At the transition-state theory on r2SCAN+rVV10 with rev-vdW-DF2's prefactor level, a Mg monomer on the bare TiN(111) surface with Ti termination (remark: this method missed its lab check on barriers; the program warned about an electronic state; the slab's magnetism may be an artefact; only a scale, as the barrier is under 3 kT) shows a per-path rate constant for hopping in the lowest-barrier direction at 25 °C of 5.7e+11 s⁻¹, a per-path rate constant for hopping in the lowest-barrier direction at 100 °C of 7.5e+11 s⁻¹, a per-path rate constant for hopping in the lowest-barrier direction at 250 °C of 1e+12 s⁻¹ and a per-path rate constant for hopping in the lowest-barrier direction at 400 °C of 1.2e+12 s⁻¹.
According to transition-state theory on RPBE with r2SCAN+rVV10's prefactor, a lone Al adatom on an Ge-doped Al(111) surface (1/4 of top-layer sites substituted) (remark: not checked against measurements; the added element's arrangement is assumed; only a scale, as the barrier is under 3 kT) has a per-path rate constant for hopping in the lowest-barrier direction at 250 °C of 3.5e+11 s⁻¹ and a per-path rate constant for hopping in the lowest-barrier direction at 400 °C of 5.9e+11 s⁻¹.
At the transition-state theory on RPBE with PBEsol's prefactor level, a single Cu adatom on one pseudomorphic layer of Ag grown on Pt(111) (remark: not checked against measurements; the added element's arrangement is assumed; only a scale, as the barrier is under 3 kT) shows a per-path rate constant for hopping in the lowest-barrier direction at 25 °C of 2.1e+11 s⁻¹, a per-path rate constant for hopping in the lowest-barrier direction at 100 °C of 3.3e+11 s⁻¹, a per-path rate constant for hopping in the lowest-barrier direction at 250 °C of 5.5e+11 s⁻¹ and a per-path rate constant for hopping in the lowest-barrier direction at 400 °C of 7.4e+11 s⁻¹.
At the transition-state theory on PBEsol with r2SCAN+rVV10's prefactor level, a single Mo adatom on one pseudomorphic layer of Nb grown on W(110) (remark: not checked against measurements; the added element's arrangement is assumed) shows a per-path rate constant for hopping in the lowest-barrier direction at 25 °C of 970000 s⁻¹, a per-path rate constant for hopping in the lowest-barrier direction at 100 °C of 1.8e+07 s⁻¹, a per-path rate constant for hopping in the lowest-barrier direction at 250 °C of 4.9e+08 s⁻¹ and a per-path rate constant for hopping in the lowest-barrier direction at 400 °C of 3.1e+09 s⁻¹.
According to transition-state theory on RPBE with r2SCAN+rVV10's prefactor, an adsorbed Ru monomer on Cu(100) stretched biaxially by 1.5% (remark: not checked against measurements) has a per-path rate constant for hopping in the lowest-barrier direction at 25 °C of 0.11 s⁻¹, a per-path rate constant for hopping in the lowest-barrier direction at 100 °C of 58 s⁻¹, a per-path rate constant for hopping in the lowest-barrier direction at 250 °C of 73000 s⁻¹ and a per-path rate constant for hopping in the lowest-barrier direction at 400 °C of 3.8e+06 s⁻¹.
According to transition-state theory on PBEsol with r2SCAN+rVV10's prefactor, a single Co adatom on Ir(100) (remark: the same calculation in r2SCAN+rVV10 missed its lab check on barriers) has a per-path rate constant for hopping in the lowest-barrier direction at 25 °C of 0.00011 s⁻¹, a per-path rate constant for hopping in the lowest-barrier direction at 100 °C of 0.24 s⁻¹, a per-path rate constant for hopping in the lowest-barrier direction at 250 °C of 1600 s⁻¹ and a per-path rate constant for hopping in the lowest-barrier direction at 400 °C of 210000 s⁻¹.
At the transition-state theory on PBEsol with r2SCAN+rVV10's prefactor level, a single Pt adatom on graphene (remark: the same calculation in r2SCAN+rVV10 missed its lab check on barriers; only a scale, as the barrier is under 3 kT) shows a per-path rate constant for hopping in the lowest-barrier direction at 400 °C of 1.3e+11 s⁻¹.
According to transition-state theory on PBEsol with r2SCAN+rVV10's prefactor, a lone Mo adatom on an Mg-doped Mo(110) surface (1/4 of top-layer sites substituted) (remark: not checked against measurements; the added element's arrangement is assumed) has a per-path rate constant for hopping in the lowest-barrier direction at 25 °C of 2.3e-20 s⁻¹, a per-path rate constant for hopping in the lowest-barrier direction at 100 °C of 8.8e-14 s⁻¹, a per-path rate constant for hopping in the lowest-barrier direction at 250 °C of 2.8e-06 s⁻¹ and a per-path rate constant for hopping in the lowest-barrier direction at 400 °C of 0.041 s⁻¹.
At the transition-state theory on RPBE with PBEsol's prefactor level, a single Mo adatom on one pseudomorphic layer of Ti grown on Ta(110) (remark: not checked against measurements; the added element's arrangement is assumed) shows a per-path rate constant for hopping in the lowest-barrier direction at 25 °C of 1.8e+06 s⁻¹, a per-path rate constant for hopping in the lowest-barrier direction at 100 °C of 3.6e+07 s⁻¹, a per-path rate constant for hopping in the lowest-barrier direction at 250 °C of 1.1e+09 s⁻¹ and a per-path rate constant for hopping in the lowest-barrier direction at 400 °C of 7e+09 s⁻¹.
At the transition-state theory on HSE06//r2SCAN+rVV10 with r2SCAN+rVV10's prefactor level, a single Si adatom on monolayer 1T-HfS2 (remark: the same calculation in r2SCAN+rVV10 missed its lab check on barriers; the program warned about an electronic state; may depend on the cell and k-mesh) shows a per-path rate constant for hopping in the lowest-barrier direction at 25 °C of 7600 s⁻¹, a per-path rate constant for hopping in the lowest-barrier direction at 100 °C of 470000 s⁻¹, a per-path rate constant for hopping in the lowest-barrier direction at 250 °C of 5.2e+07 s⁻¹ and a per-path rate constant for hopping in the lowest-barrier direction at 400 °C of 7e+08 s⁻¹.
At the transition-state theory on PBEsol level, a lone Rh adatom on an Bi-doped Rh(111) surface (1/4 of top-layer sites substituted) (remark: not checked against measurements; the added element's arrangement is assumed) shows a per-path rate constant for hopping in the lowest-barrier direction at 25 °C of 74 s⁻¹, a per-path rate constant for hopping in the lowest-barrier direction at 100 °C of 7900 s⁻¹, a per-path rate constant for hopping in the lowest-barrier direction at 250 °C of 1.6e+06 s⁻¹ and a per-path rate constant for hopping in the lowest-barrier direction at 400 °C of 3.1e+07 s⁻¹.
According to transition-state theory on PBEsol with r2SCAN+rVV10's prefactor, a single adsorbed palladium atom on a pseudomorphic palladium double layer supported on Ru(0001) (remark: not checked against measurements; the added element's arrangement is assumed) has a per-path rate constant for hopping in the lowest-barrier direction at 25 °C of 2e+10 s⁻¹ and a per-path rate constant for hopping in the lowest-barrier direction at 100 °C of 5e+10 s⁻¹.
At the transition-state theory on r2SCAN+rVV10 with RPBE's prefactor level, a single Mo adatom on fcc Co(111) (remark: this method missed its lab check on barriers) shows a per-path rate constant for hopping in the lowest-barrier direction at 25 °C of 1.2e+08 s⁻¹, a per-path rate constant for hopping in the lowest-barrier direction at 100 °C of 9.5e+08 s⁻¹, a per-path rate constant for hopping in the lowest-barrier direction at 250 °C of 9.8e+09 s⁻¹ and a per-path rate constant for hopping in the lowest-barrier direction at 400 °C of 3.6e+10 s⁻¹.
At the transition-state theory on r2SCAN+rVV10 level, Ag adatom on Ag(111), 3% biaxial tension (remark: not checked against measurements; only a scale, as the barrier is under 3 kT) shows a per-path rate constant for hopping in the lowest-barrier direction at 25 °C of 1e+11 s⁻¹, a per-path rate constant for hopping in the lowest-barrier direction at 100 °C of 1.8e+11 s⁻¹, a per-path rate constant for hopping in the lowest-barrier direction at 250 °C of 3.2e+11 s⁻¹ and a per-path rate constant for hopping in the lowest-barrier direction at 400 °C of 4.4e+11 s⁻¹.
At the transition-state theory on PBEsol level, Ru_1 on Pd(100) (remark: the same calculation in r2SCAN+rVV10 missed its lab check on barriers) shows a per-path rate constant for hopping in the lowest-barrier direction at 25 °C of 1.1e-08 s⁻¹, a per-path rate constant for hopping in the lowest-barrier direction at 100 °C of 0.00014 s⁻¹, a per-path rate constant for hopping in the lowest-barrier direction at 250 °C of 6.9 s⁻¹ and a per-path rate constant for hopping in the lowest-barrier direction at 400 °C of 2700 s⁻¹.
At the transition-state theory on HSE06//r2SCAN+rVV10 with r2SCAN+rVV10's prefactor level, a single H adatom on bare Si(100), with buckled dimers (p(2×2)) (remark: the same calculation in r2SCAN+rVV10 missed its lab check on barriers) shows a per-path rate constant for hopping in the lowest-barrier direction at 25 °C of 2e-18 s⁻¹, a per-path rate constant for hopping in the lowest-barrier direction at 100 °C of 3.2e-12 s⁻¹, a per-path rate constant for hopping in the lowest-barrier direction at 250 °C of 3.9e-05 s⁻¹ and a per-path rate constant for hopping in the lowest-barrier direction at 400 °C of 0.34 s⁻¹.
According to transition-state theory on RPBE with rev-vdW-DF2's prefactor, a single Ir adatom on bare tetragonal W2N(001), of the β-Mo2N type (remark: the same calculation in r2SCAN+rVV10 missed its lab check on barriers; the adatom is metastable, as it's lower once it enters or rearranges the surface; the surface is metastable, as it has a lower form) has a per-path rate constant for hopping in the lowest-barrier direction at 25 °C of 4.9e-14 s⁻¹, a per-path rate constant for hopping in the lowest-barrier direction at 100 °C of 6.3e-09 s⁻¹, a per-path rate constant for hopping in the lowest-barrier direction at 250 °C of 0.0042 s⁻¹ and a per-path rate constant for hopping in the lowest-barrier direction at 400 °C of 7.1 s⁻¹.
According to transition-state theory on RPBE with r2SCAN+rVV10's prefactor, a single Al adatom on bare NiSi(010), in the setting Pnma, whose b is the shortest axis (remark: the same calculation in r2SCAN+rVV10 missed its lab check on barriers; the thin slab distorts; the surface is metastable, as it has a lower form) has a per-path rate constant for hopping in the lowest-barrier direction at 25 °C of 0.075 s⁻¹, a per-path rate constant for hopping in the lowest-barrier direction at 100 °C of 46 s⁻¹, a per-path rate constant for hopping in the lowest-barrier direction at 250 °C of 71000 s⁻¹ and a per-path rate constant for hopping in the lowest-barrier direction at 400 °C of 4.1e+06 s⁻¹.
According to transition-state theory on rev-vdW-DF2 with r2SCAN+rVV10's prefactor, an isolated Mo adatom on single-layer MoTe₂ (remark: the same calculation in r2SCAN+rVV10 missed its lab check on barriers; the adatom is metastable, as it's lower once it enters or rearranges the surface; assumes that the spin changes freely along the path; functionals disagree on its spin) has a per-path rate constant for hopping in the lowest-barrier direction at 25 °C of 6.5e+07 s⁻¹, a per-path rate constant for hopping in the lowest-barrier direction at 100 °C of 5.5e+08 s⁻¹, a per-path rate constant for hopping in the lowest-barrier direction at 250 °C of 6.4e+09 s⁻¹ and a per-path rate constant for hopping in the lowest-barrier direction at 400 °C of 2.5e+10 s⁻¹.
At the transition-state theory on r2SCAN+rVV10 with RPBE's prefactor level, Ru_1 on Ni(111) (remark: this method missed its lab check on barriers; only a scale, as the barrier is under 3 kT) shows a per-path rate constant for hopping in the lowest-barrier direction at 100 °C of 1.6e+11 s⁻¹, a per-path rate constant for hopping in the lowest-barrier direction at 250 °C of 3.3e+11 s⁻¹ and a per-path rate constant for hopping in the lowest-barrier direction at 400 °C of 4.9e+11 s⁻¹.
According to transition-state theory on HSE06//r2SCAN+rVV10 with r2SCAN+rVV10's prefactor, a lone Rh ad-atom directly on MgO(100), with no layer in between (remark: the same calculation in r2SCAN+rVV10 missed its lab check on barriers; only a scale, as the barrier is under 3 kT) has a per-path rate constant for hopping in the lowest-barrier direction at 250 °C of 4.5e+10 s⁻¹ and a per-path rate constant for hopping in the lowest-barrier direction at 400 °C of 8.5e+10 s⁻¹.
At the transition-state theory on RPBE with PBEsol's prefactor level, O_1 on Ti(0001) (remark: the same calculation in r2SCAN+rVV10 missed its lab check on barriers) shows a per-path rate constant for hopping in the lowest-barrier direction at 25 °C of 150 s⁻¹, a per-path rate constant for hopping in the lowest-barrier direction at 100 °C of 22000 s⁻¹, a per-path rate constant for hopping in the lowest-barrier direction at 250 °C of 6.5e+06 s⁻¹ and a per-path rate constant for hopping in the lowest-barrier direction at 400 °C of 1.5e+08 s⁻¹.